## amorphous Ta3N5, reaction Ta-N + NH3 → Ta-NH2 + H-N of one molecule with one Ta-N bond, at one 2.04 Å bond picked as typical, with the attacked Ta bonded to 6 N, and the leaving N to 4 Ta at angles of 99°, 112° and 127° to the bond
r2SCAN+rVV10 results
remark: barely checked against measurements; a learned potential made the glass; other bonds change too; probably about 0.2 eV too low, to judge by coupled cluster on molecules; the search is unsure in glasses with a metal; includes the molecule's move from another atom, where it may react more easily; the attacked bond doesn't fully break
Ea (from the molecule's lowest state next to the bond): 3.42 eV

## a-Si3N4 with 4.3 NH2/nm² and 4.3 NH/nm², etch step (*N)3Si(NH2) + HCl(g) → (*N)3SiCl + NH3(g) (HCl replacing NH2), at the Si atom initially coordinated to four N atoms at 1.73, 1.73, 1.79 and 1.79 Å, breaking the 1.73 Å bond, 1.16 nm² supercell
HSE06-D3(BJ)//r2SCAN+rVV10 results
remark: r2SCAN+rVV10 missed its lab check on barriers; a higher saddle may lie on the way; a proton is already shared or passed in the adsorbed state; its edge-sharing tetrahedra may be unusually reactive; one patch of a glass that a learned potential made; one site of one small amorphous model; the saddle covers only a later part of the step; the surface is metastable, as it has a lower form
activation barrier relative to the adsorbed reactants: 1.23 eV

## clean AlN(000-1)-(2×2) with Al adatoms, reaction GaCl3(g) → GaCl2* + Cl* (dissociative adsorption; GaCl2 goes to the N rest atom and Cl to the Al adatom) at an adatom and the nearest rest atom (bare Al and bare N), 1.00 nm² simulation cell
r2SCAN+rVV10 results
remark: this method missed its lab check on barriers
activation barrier relative to the adsorbed state: 0.65 eV
ETS − E(separated reactants): -4.66 eV

## clean SrO-terminated (001) surface of tetragonal SrTiO3, etch step SF4(g) → F (on 2 Sr) + F (on 3 Sr and 1 Ti) + SF2 (on 2 O and 2 Sr), with the surface's Ti-O, Sr-O and Sr-O parted (SF4 breaking its S-F bond), in-plane supercell area: 1.21 nm2
ωB97M-V//r2SCAN+rVV10 results
remark: not checked against measurements; the path starts from an adduct; the saddle covers only a later part of the step
reaction barrier with respect to the path's starting point: 0.04 eV
ETS − E_separated reactants: -2.63 eV

## α-cristobalite SiO2(101) with 4.9 single silanols per nm², reaction O-In(acac)2* + H2O → O-In(OH)(acac)* + Hacac (co-reactant's ligand exchange; following O-H* + In(acac)3 → O-In(acac)2* + Hacac; the grafted In is bonded to one O and one OH of the surface), 1.63 nm² cell
HSE06-D3(BJ)//r2SCAN+rVV10 results
remark: r2SCAN+rVV10 missed its lab check on barriers; a higher saddle may lie on the way; a lower path may exist
energy barrier relative to the adsorbed reactants: 1.04 eV
barrier height measured from the separated reactants: 0.18 eV
reverse barrier from the adsorbed products: 0.04 eV

## NH2/OH/NH-terminated a-Si2N2O (1.7, 3.4 and 3.4 groups/nm², respectively), etch step (*O)Si(OH)3 + H2O(g) → *OH + Si(OH)4(g) (H2O breaking the last Si-O back bond, with a neighbouring group of the surface as the proton's relay; once the site has reacted with 2 H2O), at the Si atom initially coordinated to four O atoms at 1.62, 1.62, 1.63 and 1.63 Å, breaking the 1.62 Å bond, 1.18 nm² supercell
r2SCAN+rVV10 results
remark: this method missed its lab check on barriers; its edge-sharing tetrahedra may be unusually reactive; one patch of a glass that a learned potential made; one site of one small amorphous model; the surface is metastable, as it has a lower form
activation barrier relative to the adsorbed reactants: 1.46 eV
energy of the transition state with respect to the infinitely separated reactants: 0.89 eV
reverse barrier from the adsorbed products: 1.12 eV
overall energy barrier (largest increase from any state to a subsequent one, including desorption): 1.56 eV

## otherwise H-covered Si(001)-2×1, reaction AsHC(CH3)3* → AsH2* + CH2C(CH3)2(g) (β-hydride elimination; the group's β H atom goes to the As atom that bore the alkyl) at the two atoms of one dimer (Si-AsHC(CH3)3 and Si-H), 2.36 nm² cell
RPBE//r2SCAN+rVV10 results
remark: not checked against measurements; a lower path may exist; a spin crossing wasn't calculated; a structure isn't fully relaxed; its electronic state is in doubt; the saddle may be that of another motion
E_act: 1.68 eV
reverse barrier from the adsorbed products: 1.37 eV

## amorphous phase of ZnSnO3, reaction Sn-O + HF → Sn-F + H-O of one molecule with one Sn-O bond, at the bond giving the lowest saddle point located
rev-vdW-DF2 on r2SCAN+rVV10 geometries results
remark: barely checked against measurements; a learned potential made the glass; probably about 0.2 eV too low, to judge by coupled cluster on molecules; the search is unsure in glasses with a metal; the molecule may have easier ways to react; the attacked bond doesn't fully break
Ea (from the molecule's lowest state next to the bond): 0.26 eV

## fluorinated wurtzite ZnO(10-10), with 11.9 F per nm², ligand transfer F* + CH3COCl → Cl* + CH3COF, which hands Cl to a top Zn atom (originally bonded to 4 F and 1 O), 1.34 nm² cell
rev-vdW-DF2//r2SCAN+rVV10 results
remark: r2SCAN+rVV10 missed its lab check on barriers; a higher saddle may lie on the way; other bonds change too; the barrier may be largely the molecule's release from another site; the surface is metastable, as it has a lower form
activation barrier relative to the adsorbed state: 0.48 eV

## Ge(110), with one H on each top Ge atom, etch step (*Ge)(*GeH)2Ge(CH3) + HF(g) → (*Ge)(*GeH)GeF(CH3) + *GeH2 (HF breaking the Ge-Ge chain bond), 1.36 nm² cell
RPBE//r2SCAN+rVV10 results
remark: r2SCAN+rVV10 missed its lab check on barriers
activation barrier relative to the adsorbed reactants: 2.35 eV
energy of the transition state with respect to the infinitely separated reactants: 2.31 eV
reverse barrier height: 1.05 eV

## Ge(110) surface with all other surface sites capped by H, reaction Br* + H* → HBr(g) (recombinative desorption) at two top atoms that face each other across a trough (Ge-Br and Sn-H), 1.36 nm² simulation cell
HSE06-D3(BJ)//r2SCAN+rVV10 results
remark: r2SCAN+rVV10 missed its lab check on barriers; no saddle was found
E_act: 2.34 eV
overall energy barrier including desorption (largest rise from any state to a later one): 2.34 eV

## otherwise clean InP(110) surface, reaction H* + H* → H2(g) (recombinative desorption) at two top atoms that face each other across a trough (In-H and P-H), 1.47 nm² simulation cell
r2SCAN+rVV10 results
remark: this method missed its lab check on barriers
E_act: 0.72 eV
reverse barrier from the adsorbed products: 0.87 eV